DFT results

| formula | system | theory | remark | result |
|---|---|---|---|---|
| first intermediate in the aqueous cleavage of the Al-O bond of Al(OH)2(H2O)-OSi(OH)3 (a cluster model of a silicate of Al) by H2PO4⁻ | 3 further explicit waters, etchant at 1 mol/L, a path on which the metal first binds the new group; at this point: with the bond whole and a new group other than water on the metal | B3LYP-D4/C-PCM | - | Al-O bond distance (bond to the leaving group) 1.744 Å |
| the first transition state in the aqueous cleavage of the Al-O bond of Al(OH)2(H2O)-OAl(OH)2(H2O) (a cluster model of Al2O3) by HCl | 3 further explicit waters, etchant at 1 mol/L, its parts already together, a path on which the metal first binds the new group; at this point: Al-Cl forms | B3LYP-D4/C-PCM | - | Al-O bond distance (bond to the leaving group) 1.814 Å; imag. freq. (abs. value) 61 cm⁻¹; incipient Al–Cl bond length 3.003 Å; attack angle relative to the bond to the leaving group 72 deg |
| aqueous Al–O cleavage intermediate of Al(OH)F(H₂O)-OAl(OH)₂(H₂O) (cluster model for Al₂O₃) with H₃PO₄ as the attacking reagent | 3 further explicit waters, etchant at 1 mol/L, a path on which the metal first binds the new group; at this point: with the bond whole and a new group other than water on the metal | B3LYP-D4/C-PCM | - | Al-O bond distance (bond to the leaving group) 1.892 Å |
| the gas-phase reaction Al(CH3CH(CH3)O)(CH3)2 + Si(OH)(CH3)(OSiH3)2 → Al(OSi(CH3)(OSiH3)2)(CH3CH(CH3)O)(CH3) + CH4 | second reactant: a molecular model of a silanol beside a methyl; surface modeled: a low-k organosilicate | ωB97X-D3(BJ) | the new group bends back onto the metal, which a surface may not allow | newly formed Al–O bond distance in product 1 1.71 Å; Al–O Mayer bond order in the first product (new bond) 1.07; q_Hirshfeld(Al) in product 1 0.58 e |
| first intermediate in the aqueous cleavage of the Al-O bond of Al(OH)F(H2O)-OAl(OH)2(H2O) (a cluster model of Al2O3) by H2O2 (keeping its O-O bond) | 3 further explicit waters, etchant at 1 mol/L, a path on which the metal first binds the new group; at this point: with the bond whole and a new group other than water on the metal | B3LYP-D4/C-PCM | - | Al-O bond distance (bond to the leaving group) 1.917 Å |
| intermediate in the aqueous cleavage of the Al-O bond of Al(OH)2(H2O)-OSi(OH)3 (a cluster model of a silicate of Al) by Cl⁻ | 3 further explicit waters, etchant at 1 mol/L, a path on which the metal first binds the new group; at this point: with the bond whole and a new group other than water on the metal | B3LYP-D4/C-PCM | - | Al-O bond distance (bond to the leaving group) 2.018 Å; interatomic distance between Al and Cl in the new bond 2.427 Å; entering group–reaction centre–leaving group bond angle 179 deg |
| gas-phase reaction Al(CH3CH(CH3)O)(CH3)2 + SiF(OSiH3)3 → Al(CH3)2F + Si(OSiH3)3(OCH(CH3)2) | second reactant: a molecular model of a fluoride; surface modeled: silica | ωB97X-D3(BJ) | - | first reactant's reacting Al–O bond length 1.70 Å; Mayer bond index for the Al-O bond that reacts in the first reactant 1.14; Hirshfeld charge of Al in the first reactant 0.61 e; length of the reacting Si–F bond in the second reactant 1.58 Å; Si-F Mayer BO (reacting bond, reactant 2) 1.22; Si Hirshfeld charge (reaction site, second reactant) 0.63 e |
| reactant complex of the gas-phase ligand exchange Al(CH3CH(CH3)O)(CH3)2 + AlCl3 → Al(CH3)2Cl + Al(CH3CH(CH3)O)Cl2 | singlet spin state | ωB97X-D3(BJ) | - | aluminum–oxygen distance for the bond that the reaction forms 3.75 Å; Mayer bond order of the new Al–O bond made by the reaction 0.00 |
| intermediate in the gas-phase formation of Hf(CH₃O)₃(CH₃) and Al(CH₃O)(CH₃)₂ from Hf(CH₃O)₄ and Al(CH₃)₃ via ligand exchange | singlet, both breaking and forming bonds present | ωB97X-D3(BJ) | - | aluminum–oxygen distance for the bond that the reaction forms 1.86 Å; Mayer bond order of the new Al–O bond made by the reaction 0.53 |
| second transition state in the aqueous cleavage of the Al-O bond of Al(OH)2(H2O)-OSi(OH)3 (a cluster model of a silicate of Al) by F⁻ | 3 further explicit waters, etchant at 1 mol/L, a path on which the metal first binds the new group; at this point: 2 H transfers | B3LYP-D4/C-PCM | - | Al-O bond distance (bond to the leaving group) 1.957 Å; imag. freq. (abs. value) 220 cm⁻¹ |
| intermediate in the gas-phase formation of NbH(CH₃O)₄ and AlH₂(CH₃O) from Nb(CH₃O)₅ and AlH₃ via ligand exchange | singlet, both breaking and forming bonds present | ωB97X-D3(BJ) | - | aluminum–oxygen distance for the bond that the reaction forms 1.82 Å; Mayer bond order of the new Al–O bond made by the reaction 0.68 |
| product complex of the gas-phase reaction Al(CH3CH(CH3)O)(CH3)2 + SiF(OH)(OSiH3)2 → Al(OSiF(OSiH3)2)(CH3)2 + CH3CH(CH3)OH | singlet; second reactant: a molecular model of a silanol beside a fluoride; surface modeled: silica | ωB97X-D3(BJ) | - | scissile Al–O bond distance 1.95 Å; Al-O MBO (bond broken on reaction) 0.50; scissile H–O bond distance 2.58 Å; H-O MBO (bond broken on reaction) 0.00; aluminum–oxygen distance for the bond that the reaction forms 1.76 Å; Mayer bond order of the new Al–O bond made by the reaction 0.89 |
| transition state of the gas-phase ligand exchange Rh(hfac)(CO)2 + AlH3 → RhH(CO)2 + AlH2(hfac) | singlet path, step 2 of 2; hfac: hexafluoroacetylacetonate | ωB97X-D3(BJ) | - | aluminum–oxygen distance for the bond that the reaction forms 1.87 Å; Mayer bond order of the new Al–O bond made by the reaction 0.78 |
| gaseous Al(OSiH3)⁺ | doublet, cation of: (siloxo)aluminium | ωB97X-D3(BJ) | - | Al–O distance 1.612 Å |
| the second transition state in the aqueous cleavage of the Al-O bond of Al(OH)2(H2O)-OAl(OH)2(H2O) (a cluster model of Al2O3) by H3PO4 | 3 further explicit waters, etchant at 1 mol/L, a path on which the metal first binds the new group; at this point: Al-O breaks | B3LYP-D4/C-PCM | - | Al-O bond distance (bond to the leaving group) 3.138 Å; imag. freq. (abs. value) 52 cm⁻¹ |
| gaseous Al(CH3O)I2 | - | PBE0-D3(BJ) | - | d(Al-O), central atom to ligand 1.669 Å; shortest bond length from the central Al to a ligand I atom 2.445 Å; longest distance from the central Al to a coordinated I 2.459 Å; IAO charge on the central Al 0.84 e; Bader partial charge on the central aluminum atom 2.30 e |
| intermediate of the gas-phase ligand exchange Cu(acac)2 + AlH3 → CuH(acac) + AlH2(acac) | doublet, with both the old and the new bonds; acac: acetylacetonate | ωB97X-D3(BJ) | - | aluminum–oxygen distance for the bond that the reaction forms 1.83 Å; Mayer bond order of the new Al–O bond made by the reaction 0.68 |
| the reactant complex of the gas-phase ligand exchange Cu(P(CH3)3)(acac) + AlH3 → CuH(P(CH3)3) + AlH2(acac) | singlet; acac: acetylacetonate | ωB97X-D3(BJ) | - | aluminum–oxygen distance for the bond that the reaction forms 1.88 Å; Mayer bond order of the new Al–O bond made by the reaction 0.54 |
| transition state of the gas-phase reaction Al(CH3CH(CH3)O)(CH3)2 + SiCl(OSiH3)3 → Al(CH3)2Cl + Si(OSiH3)3(OCH(CH3)2) | singlet path; second reactant: a molecular model of a chloride; surface modeled: silica | ωB97X-D3(BJ) | - | bond-breaking Al···O distance 1.77 Å; MBO(Al–O) for the breaking bond 0.79; bond-breaking Si···Cl distance 2.13 Å; MBO(Si–Cl) for the breaking bond 0.89; d(Al–Cl) of the forming bond 2.44 Å; Mayer bond order (MBO) of the Al–Cl bond being formed 0.41 |
| third transition state in the aqueous cleavage of the Al-O bond of Al(OH)2(H2O)-OSi(OH)3 (a cluster model of a silicate of Al) by HF2⁻ | 3 further explicit waters, etchant at 1 mol/L, a path on which the metal first binds the new group; at this point: 3 H transfers | B3LYP-D4/C-PCM | - | Al-O bond distance (bond to the leaving group) 1.893 Å; imag. freq. (abs. value) 488 cm⁻¹ |